Compound; Symmetry; Method; V/N [Å³ per atom]
La3Pt4Zn4; Immm; r2SCAN; 20.4
PrNiGe2; No. 63; r2SCAN; 18.8
Cu8Zn2Si; No. 12; r2SCAN; 11.8
GaZr3Te3; No. 11; PBEsol; 25.0